Simulation summary

We ran r2SCAN on Ta3Co5B2 [P4/mbm] and found that its 5d orbital population per Ta atom (occupied states) is 4.0, its tantalum 5d band centre (filled states only, Fermi level at zero) is -3.01 eV, its 3d orbital population per Co atom (occupied states) is 7.7, its cobalt 3d band centre (filled states only, Fermi level at zero) is -2.69 eV, its 2p orbital population per B atom (occupied states) is 2.8 and its boron 2p band centre (filled states only, Fermi level at zero) is -4.50 eV. When CoTi2S4 [Fd-3m] is calculated with r2SCAN, the reflectance at a wavelength of 450 nm is 31 %, the reflectance at a wavelength of 550 nm is 28 %, the reflectance at a wavelength of 633 nm is 29 % and the reflectance at a wavelength of 650 nm is 29 %. We ran r2SCAN on CaGaGe [Imm2] and found that its position of the reflectivity dip is 570 nm and its R at the reflectance dip is 40 %. When Ca2PdCu3Ge4 [P-4m2] is calculated with r2SCAN, the 4d orbital population per Pd atom (occupied states) is 9.3, the palladium 4d band centre (filled states only, Fermi level at zero) is -3.67 eV, the 3d orbital population per Cu atom (occupied states) is 9.7, the copper 3d band centre (filled states only, Fermi level at zero) is -3.52 eV, the 4s orbital population per Ge atom (occupied states) is 1.6 and the germanium 4s band centre (filled states only, Fermi level at zero) is -8.66 eV. We ran r²SCAN+rVV10 on (NH4)2PdCl6 [P21/c] and found that its mean Bader charge on nitrogen atoms is -1.14 e, its mean Bader charge on hydrogen atoms is 0.49 e, its mean Bader charge on palladium atoms is 1.04 e and its mean Bader charge on chlorine atoms is -0.45 e. We ran r2SCAN on CaEr2S4 (calcium erbium sulfide) [Pnma] and found that its electron effective mass along b is 0.27 m0, its effective electron mass in the a direction is 0.57 m0 and its m_e* along c is 1.2 m0. When CrSnSbO6 [P-31c] is calculated with r²SCAN+U, the V_zz at the Sb nucleus is 3.61 ×10²¹ V/m², the Sb-site field-gradient asymmetry parameter is 0.00, the Sb NQCC (absolute value) is 47.4 MHz, the highest zero-field quadrupole resonance frequency of the Sb nuclei is 14.2 MHz, the V_zz at the O nucleus is -11.0 ×10²¹ V/m² and the O-site field-gradient asymmetry parameter is 0.70. When Hf2Co3CuAl2 [P3m1] is calculated with r2SCAN, the 5d orbital population per Hf atom (occupied states) is 3.2, the hafnium 5d band centre (filled states only, Fermi level at zero) is -2.36 eV, the 3d orbital population per Co atom (occupied states) is 7.8, the cobalt 3d band centre (filled states only, Fermi level at zero) is -2.04 eV, the 3d orbital population per Cu atom (occupied states) is 9.6 and the copper 3d band centre (filled states only, Fermi level at zero) is -3.63 eV. When Ni5GaB2 [Immm] is calculated with r2SCAN, the formation energy is -0.3 eV per atom. We ran r²SCAN+U on MgCoF5 [P21/c] and found that its average Bader volume per Mg atom is 4.7 Å3, its average Bader volume per Co atom is 7.3 Å3 and its average Bader volume per F atom is 14.1 Å3. We ran r2SCAN on Fe2MnGa [I4/mmm] and found that its 4p orbital population per Ga atom (occupied states) is 2.8 and its gallium 4p band centre (filled states only, Fermi level at zero) is -3.77 eV. We ran r2SCAN on Y2Rh [C2/m] and found that its Drude plasma frequency is 2.89 eV, its Fermi velocity v_F (rms) is 3.05 ×10⁵ m/s, its bulk resistivity × electron mean free path is 19.5 ×10⁻¹⁶ Ω m², its plasma frequency along the direction where it is lowest is 2.34 eV, its ħω_p (max) is 3.14 eV and its resistivity scaling figure of merit ρλ for the best axis is 16.8 ×10⁻¹⁶ Ω m². When Cu3Co(PO4)4 [Pm] is calculated with r²SCAN+U, the formation energy is -1.7 eV per atom. We ran r2SCAN on NbNi4Pd [F-43m] and found that its bare intraband plasma frequency ħω_p is 3.22 eV, its lowest plasmon energy ħω_pl is 9.39 eV, its plasmonic figure of merit −ε′/ε″ at 633 nm is 0.25, its percentage of solar radiation absorbed by an opaque slab is 34 %, its visible transmittance T_vis at a film thickness of 10 nm is 15 % and its average interband dielectric loss factor ε″ over the 800–2500 nm band is 67. We ran r²SCAN+U on NiPt12O16 [P-1] and found that its theoretical band gap in the presence of spin-orbit coupling is 0.00 eV. We ran HSE06 on Sr3Rh2O6 [R-3c] and found that its theoretical minimum direct band gap is 2.56 eV and its theoretical band gap in the presence of spin-orbit coupling is 2.48 eV. We ran r²SCAN+rVV10 on C18H28CoF6O6 [P-1] and found that its J_s is 0.067 T. We ran r2SCAN on TlSn2SbO8 [Cmmm] and found that its Sb NQCC (absolute value) is 101 MHz and its highest zero-field quadrupole resonance frequency of the Sb nuclei is 30.2 MHz. We ran r²SCAN+U shifted to the HSE06 gap on Ce2Br2Cl3 [C2/m] and found that its n(589 nm) at 55° from c is 1.49, its refractive index at 589 nm in a direction 33° from the a axis is 2.00 and its refractive index at 589 nm nearly normal to the ac plane is 2.21. We ran r2SCAN on Ca3Mg4Ag4 [Immm] and found that its bare intraband plasma frequency ħω_p is 4.58 eV, its lowest of the three principal unscreened plasma energies is 4.09 eV, its lowest plasmon energy ħω_pl is 9.02 eV, its plasmonic figure of merit −ε′/ε″ at 633 nm is 2.1, its percentage of solar radiation absorbed by an opaque slab is 19 % and its visible transmittance T_vis at a film thickness of 10 nm is 43 %. We ran r2SCAN on Fe2P3Se [Pm] and found that its C44 is 105 GPa, its C55 is 172 GPa, its C66 is 171 GPa, its C15 is -9.1 GPa, its C25 is -3.6 GPa and its C35 is -6.3 GPa. We ran r²SCAN+rVV10 on Ba3ZrAs3 [Cmce] and found that its average Bader volume per Ba atom is 30.7 Å3, its average Bader volume per Zr atom is 17.3 Å3 and its average Bader volume per As atom is 43.4 Å3. We ran r2SCAN on PtSi (platinum silicide) [R-3m] and found that its reflectance at a wavelength of 450 nm is 50 %, its reflectance at a wavelength of 550 nm is 60 %, its reflectance at a wavelength of 633 nm is 60 % and its reflectance at a wavelength of 650 nm is 62 %. We ran r²SCAN+U on YScCr2O6 [R3] and found that its E_hull is 63 meV per atom and its crystal density is 5.07 g cm⁻³. When Fe2GaAl [I4/mmm] is calculated with r2SCAN, the average interband dielectric loss factor ε″ over the 800–2500 nm band is 23. When Mn(SO4)2 (manganese(IV) sulfate) [R3] is calculated with HSE06, the theoretical energy band gap is 2.0 eV. When CaPdCd2 [Pnma] is calculated with r2SCAN, the Drude plasma frequency is 4.18 eV, the Fermi velocity v_F (rms) is 5.54 ×10⁵ m/s, the bulk resistivity × electron mean free path is 16.7 ×10⁻¹⁶ Ω m², the plasma frequency along the direction where it is lowest is 3.75 eV, the ħω_p (max) is 4.54 eV and the resistivity scaling figure of merit ρλ for the best axis is 14.4 ×10⁻¹⁶ Ω m². When InGa3O6 [P-1] is calculated with r²SCAN shifted to the HSE06 gap, the RI at 589 nm (vibration direction 22° from b) is 1.90, the n(589 nm) at 38° from c is 1.91 and the refractive index n_a at 589 nm is 1.93. When FrCuNpSe3 [Cmcm] is calculated with r²SCAN+rVV10, the E_hull is 0.0 meV per atom, the crystal density is 7.13 g cm⁻³ and the DFT+SOC formation energy is -1.358 eV per atom. We ran r2SCAN on MnAu4 [C2/m] and found that its manganese site moment is 4.29 μ_B. As measured, MnAu4 (I4/m) has an ordered moment of 4.15 μB (for Mn, ordered alloy). We ran r2SCAN on Sc4Pd2CuAl [R-3m] and found that its spectral width of the hyperbolic regime is 0.00 eV and its average interband dielectric loss factor ε″ over the 800–2500 nm band is 34. When the 237Np Mössbauer spectrum of CuNpCl6 [C2/m] is calculated with r²SCAN+rVV10, the Np Mössbauer shift δ (w.r.t. NpAl2) is -5 mm/s.